Computed values

- RbLi2F3 (I4/mmm): DFT (r2SCAN) ν_NQR(⁷Li) 0.034 MHz, ⁷Li quadrupolar coupling constant 0.068 MHz
- α-LiNH2: DFT (r2SCAN) ν_NQR(⁷Li) 0.068 MHz, ⁷Li quadrupolar coupling constant 0.136 MHz
- LiSi2N3 (Cmc21): DFT (r2SCAN) ν_NQR(⁷Li) 0.069 MHz, ⁷Li quadrupolar coupling constant 0.121 MHz
- Li7N2H (R-3m): DFT (r2SCAN) ν_NQR(⁷Li) 0.347 MHz, ⁷Li quadrupolar coupling constant 0.694 MHz
- Li2Ba2MoO6 (C2/m): DFT (r2SCAN) ν_NQR(⁷Li) 0.242 MHz, ⁷Li quadrupolar coupling constant 0.484 MHz
- Li3BN2 (P42/mnm): DFT (r2SCAN) ν_NQR(⁷Li) 0.281 MHz, ⁷Li quadrupolar coupling constant 0.559 MHz